Calculated properties

Hf2ZrGa3 (space group Cmmm) / r2SCAN+rVV10 / density of states within about 0.2 eV of the Fermi energy 0.588 states/eV per atom
Nb3V2N5 (space group P-6m2, No. 187) / HSE06 hybrid DFT / density of states within about 0.2 eV of the Fermi energy 0.041 states/eV per atom
Pb2GeSn (space group Pmm2, No. 25) / r2SCAN+rVV10+SOC / density of states within about 0.2 eV of the Fermi energy 0.161 states/eV per atom
calcium pernitride (CaN2) (space group I4/mmm, No. 139) / MS-B86bl / density of states within about 0.2 eV of the Fermi energy 0.458 states/eV per atom / Fermi velocity averaged over the Fermi surface 5.257 10⁵ m/s
SnPt2Mg (space group I4/mmm, No. 139) / optB88-vdW / density of states within about 0.2 eV of the Fermi energy 0.411 states/eV per atom / Fermi velocity averaged over the Fermi surface 8.513 10⁵ m/s
Cd5CoLa (space group P4/mmm, No. 123) / PBEsol+SOC / density of states within about 0.2 eV of the Fermi energy 0.999 states/eV per atom / maximum atom-resolved spin moment 1.089 μ_B / maximum on-site orbital magnetic moment (absolute value) 0.112 μ_B
ZrTi2VN4 (space group R3m) / SOGGA / density of states within about 0.2 eV of the Fermi energy 0.501 states/eV per atom
cobalt monotelluride (CoTe) (space group P6_3/mmc, No. 194) / DFT-LDA / density of states within about 0.2 eV of the Fermi energy 0.829 states/eV per atom / Fermi velocity averaged over the Fermi surface 3.535 10⁵ m/s
Ti2CCl2 MXene / DFT-LDA / density of states within about 0.2 eV of the Fermi energy 0.334 states/eV per atom
Cr5W3 (space group P4/mmm, No. 123) / r2SCAN-L / density of states within about 0.2 eV of the Fermi energy 0.612 states/eV per atom
α-titanium (space group P6_3/mmc, No. 194) / DFT-LDA / density of states within about 0.2 eV of the Fermi energy 1.131 states/eV per atom / Fermi velocity averaged over the Fermi surface 2.698 10⁵ m/s
TaPd (space group Pmma) / HISS / density of states within about 0.2 eV of the Fermi energy 0.683 states/eV per atom / Fermi velocity averaged over the Fermi surface 4.610 10⁵ m/s
PdPb2 (space group I4/mcm) / HSE06 hybrid DFT / density of states within about 0.2 eV of the Fermi energy 0.415 states/eV per atom
HfSeTe (space group P6_3mc, No. 186) / rVV10 / density of states within about 0.2 eV of the Fermi energy 0.201 states/eV per atom
HfTiB4 (space group Pmmm) / HSE06 hybrid DFT / density of states within about 0.2 eV of the Fermi energy 0.094 states/eV per atom / VRH shear modulus G 264.9 GPa / isotropic Young's modulus in the Voigt–Reuss–Hill (VRH) scheme 595.6 GPa / Voigt-Reuss-Hill Poisson ratio ν_VRH 0.124 / longitudinal wave velocity of the polycrystalline aggregate 8.715 km/s / polycrystalline transverse sound velocity 5.708 km/s
AgCu2 (space group P4/nmm, No. 129), on the lattice of Cu2Sn / DFT (PBEsol) / density of states within about 0.2 eV of the Fermi energy 0.290 states/eV per atom / unscreened plasma energy averaged over polarisation directions 7.544 eV / ω_p (basal plane) 7.415 eV / Drude plasma energy ħω_p along the c axis 7.797 eV / ρ_0λ averaged over transport directions 9.319 10⁻¹⁶ Ω m² / basal-plane ρλ 9.527 10⁻¹⁶ Ω m²